compound	case	method	remark	ΔZPE of sublimation [kJ mol⁻¹]
solid phase of SiH3I	4 formula units per primitive cell of the P21/c molecular crystal	rev-vdW-DF2	this method missed its lab check on differences between like compounds	-2.1
solid Sn(NO3)4	molecular crystal, space group P21/c, 4 formula units per primitive cell	rev-vdW-DF2	this method missed its lab check on differences between like compounds	-3.5
solid Sn(C10H22Se2)Cl4 (C10H22Se2 has SMILES CCCC[Se]CC[Se]CCCC)	2 formula units per primitive cell of the C2/c molecular crystal	rev-vdW-DF2	this method missed its lab check on differences between like compounds	-3.7
solid Cu(C15H21N2)2 (C15H21N2 has SMILES CN=C(C=C(C)[N-]CC(C)C)c1ccccc1)	molecular crystal, space group C2/c, 2 formula units per primitive cell	rev-vdW-DF2	this method missed its lab check on differences between like compounds	-8.3
solid-phase Al(C4H10O)Cl3 (with C4H10O given by the SMILES CCOCC)	4 formula units per primitive cell of the P21/c molecular crystal	rev-vdW-DF2	this method missed its lab check on differences between like compounds	-1.6
solid In(CH2tBu)2(acac) (CH2tBu has SMILES CC(C)(C)[CH2-])	2 formula units per primitive cell of the P-1 molecular crystal	rev-vdW-DF2	this method missed its lab check on differences between like compounds	-4.4
sublimation Ga2(OtBu)6(s) → Ga2(OtBu)6(g)	molecular crystal, space group P-1, 1 formula unit per primitive cell, hypothetical packing copied from the In analogue, an ordered model of a disordered crystal	rev-vdW-DF2	this method missed its lab check on differences between like compounds	-2.6
transfer of BeCl2 from the crystal to the gas phase	chain structure, space group Ibam, 2 formula units per primitive cell	rev-vdW-DF2	this method missed its lab check on differences between like compounds	-3.6
solid C8H24O12Si8 (SMILES C[Si]12O[Si]3(C)O[Si]4(C)O[Si](C)(O1)O[Si]1(C)O[Si](C)(O2)O[Si](C)(O3)O[Si](C)(O4)O1)	molecular crystal, space group R-3, 1 formula unit per primitive cell	rev-vdW-DF2	this method missed its lab check on differences between like compounds	-1.2
sublimation In3(C2H6Sb)3(Me)6(s) → In3(C2H6Sb)3(Me)6(g) (C2H6Sb has SMILES [CH3][Sb-][CH3])	4 formula units per primitive cell of the P21/c molecular crystal	rev-vdW-DF2	this method missed its lab check on differences between like compounds	-7.2
solid Ga(thf)Cl3	2 formula units per primitive cell of the P21/m molecular crystal	rev-vdW-DF2	this method missed its lab check on differences between like compounds	-2.1
solid C3H6Cl6Ge3 (SMILES [Cl][Ge]1([Cl])[CH2][Ge]([Cl])([Cl])[CH2][Ge]([Cl])([Cl])[CH2]1)	molecular crystal, space group P-1, 2 formula units per primitive cell, hypothetical packing copied from the Si analogue	rev-vdW-DF2	this method missed its lab check on differences between like compounds	-2.4
sublimation Zr2(C6H18N4Si)2(NMe2)4(s) → Zr2(C6H18N4Si)2(NMe2)4(g) (C6H18N4Si has SMILES CN(C)[Si]([N-2])(N(C)C)N(C)C)	2 formula units per primitive cell of the C2/c molecular crystal	rev-vdW-DF2	this method missed its lab check on differences between like compounds	-2.9
sublimation Zn4(OCH2tBu)4(Et)4(s) → Zn4(OCH2tBu)4(Et)4(g)	2 formula units per primitive cell of the P42/n molecular crystal	rev-vdW-DF2	this method missed its lab check on differences between like compounds	-1.3
solid C4H14N2Si2 (SMILES CN(C)N1[SiH2]CC[SiH2]1)	4 formula units per primitive cell of the P21/c molecular crystal	rev-vdW-DF2	this method missed its lab check on differences between like compounds	-3.1
solid Ru(C4H6)(CO)3 (C4H6 has SMILES C=CC=C)	molecular crystal, space group Pnma, 4 formula units per primitive cell, hypothetical packing copied from the Fe analogue	rev-vdW-DF2	this method missed its lab check on differences between like compounds	-2.9
solid In(C4H10NO)(Me)2 (C4H10NO has SMILES CNCCC[O-])	molecular crystal, space group P21, 2 formula units per primitive cell, hypothetical packing copied from the Ga analogue	rev-vdW-DF2	this method missed its lab check on differences between like compounds; the real compound may be bridged, and far less volatile	-5.0
solid CH3NOSi (SMILES O=C=N[SiH3])	molecular crystal, orthorhombic, sp. gr. Pnma, 4 f.u. per unit cell	rev-vdW-DF2	this method missed its lab check on differences between like compounds	-4.7
solid Ru(C5H4Me)2	hypothetical molecular crystal, P21/c, primitive cell containing 4 f.u., structure prototype: the Fe analog	rev-vdW-DF2	this method missed its lab check on differences between like compounds	-3.0
sublimation In2(C7H10F6NO2)2(Me)4(s) → In2(C7H10F6NO2)2(Me)4(g) (C7H10F6NO2 has SMILES COCCNCC([O-])(C(F)(F)F)C(F)(F)F)	2 formula units per primitive cell of the P21/c molecular crystal	rev-vdW-DF2	this method missed its lab check on differences between like compounds	-6.4
solid Hf(C7H7)(C5H5) (C7H7 has SMILES C1=CC=C[CH-]C=C1)	molecular crystal, space group Pnma, 4 formula units per primitive cell, hypothetical packing copied from the Zr analogue	rev-vdW-DF2	this method missed its lab check on differences between like compounds	-3.1
transfer of Ga2I6 from the crystal to the gas phase	2 formula units per primitive cell of the P21/c molecular crystal	rev-vdW-DF2	this method missed its lab check on differences between like compounds	-1.4
solid In(iPr-amd)2Cl	2 formula units per primitive cell of the C2/c molecular crystal	rev-vdW-DF2	this method missed its lab check on differences between like compounds	-3.5
solid Fe(tBu-amd)2	molecular crystal, space group Aea2, 2 formula units per primitive cell	rev-vdW-DF2	this method missed its lab check on differences between like compounds	-5.9
solid Al(iPr-amd)3	molecular crystal, space group R3, 1 formula unit per primitive cell, hypothetical packing copied from the In analogue, an ordered model of a disordered crystal	rev-vdW-DF2	this method missed its lab check on differences between like compounds	-3.4
transfer of Mo2Cl10 from the crystal to the gas phase	molecular crystal in the P-1 structure, primitive cell of 1 formula unit	rev-vdW-DF2	this method missed its lab check on differences between like compounds; the crystal has an imaginary mode; the crystal's electronic state is unsure	-1.4
the sublimation 1/2 Sn2F4(s) → SnF2(g)	molecules joined by long bonds, space group C2/c, 4 formula units per primitive cell	rev-vdW-DF2	this method missed its lab check on differences between like compounds	-1.7
sublimation 1/4 Cu4(C3F5O2)4(s) → CuC3F5O2(g) (C3F5O2 has SMILES O=C([O-])C(F)(F)C(F)(F)F)	molecular crystal, sp. gr. P-1, Z_prim = 2, one ordered configuration of the disordered crystal	rev-vdW-DF2	this method missed its lab check on differences between like compounds; the crystal's bond lengths may be wrong, to judge by measurements	-6.3
solid Ga2(C12H18N2O2)(Me)4 (C12H18N2O2 has SMILES CC([O-])=CC(C)=NCCN=C(C)C=C(C)[O-])	molecular crystal, space group P-1, 1 formula unit per primitive cell, hypothetical packing copied from the Al analogue	rev-vdW-DF2	this method missed its lab check on differences between like compounds	-6.6
solid Co(acac)3	molecular crystal, space group P21/c, 4 formula units per primitive cell	rev-vdW-DF2	this method missed its lab check on differences between like compounds	-7.2
solid Tl(Me)3	molecular crystal, space group P-1	rev-vdW-DF2	this method missed its lab check on differences between like compounds	-4.9
the sublimation Ga2(OSiMe3)2Cl4(s) → Ga2(OSiMe3)2Cl4(g)	molecular crystal, space group P21/c, 2 formula units per primitive cell, hypothetical packing copied from the Al analogue	rev-vdW-DF2	this method missed its lab check on differences between like compounds	-3.4